Computed values

m-ZrO2 (-101) slab in vacuum (P21/c, 8 cation layers), each surface carrying 1 added H2O per 35 Å² by LDA on r²SCAN+rVV10 geometries (remark: not checked against measurements) → relative energy ΔE taking the bulk m-phase (P21/c) and isolated H2O at 0 K as zero 206.5 meV per cation